formula & case & method & remark & result \\
\hline
hydroxylated monoclinic HfO2(-111), with 2.3 terminal OH and 2.3 bridging OH per nm² & Hf atom (in C13H17Hf; bonded to 11 C, and to O of the surface) of the adsorbed product of the step O-H* + Hf(MeCp)2Me(OMe) → O-Hf(MeCp)2Me* + MeOH, coverage 0.76 per nm² & r2SCAN+rVV10 & the product may have lower forms & shortest bond length Hf-C 2.27 Å; longest bond length Hf-C 2.61 Å; bond length Hf-O (to the surface) 1.95 Å; height above the adsorbate-free surface's top heavy atom 1.9 Å \\
amorphous Al2O3 with 7.2 OH per nm² & Hf atom (bonded to 10 C and 2 Cl, and to O of the surface) of intact adsorbed HfCp2Cl2, coverage 0.90 per nm² & r2SCAN+rVV10 & one small patch, and a learned potential made the glass; the surface is metastable, as it has a lower form & shortest bond length Hf-C 2.49 Å; longest bond length Hf-C 2.54 Å; shortest bond length Hf-Cl 2.59 Å; longest bond length Hf-Cl 2.68 Å; bond length Hf-O (to the surface) 2.14 Å; height above the adsorbate-free surface's top heavy atom 1.3 Å \\
clean Mo(110) & Hf atom (bonded to 10 C and 2 Cl, and to 2 Mo of the surface) of intact adsorbed HfCp2Cl2, adsorption density 0.89 nm⁻² & r2SCAN+rVV10 & at best metastable, as a reacted form is lower & shortest bond length Hf-C 2.50 Å; longest bond length Hf-C 2.56 Å; bond length Hf-Cl 2.69 Å; shortest bond length Hf-Mo (to the surface) 3.22 Å; longest bond length Hf-Mo (to the surface) 3.25 Å; height above the adsorbate-free surface's top heavy atom 3.0 Å \\